Task: estimate the r2SCAN+rVV10 result for Ag$_{3}$Bi$_{3}$MnSe$_{8}$ [R-3m, No. 166].
Answer: shear modulus μ 20.4 GPa, Young's modulus 54.5 GPa, transverse contraction ratio 0.34, crystallographic density D$_{x}$ 7.29 g/cm^3, modulus of hydrostatic compression 55.7 GPa and universal elastic anisotropy index 0.32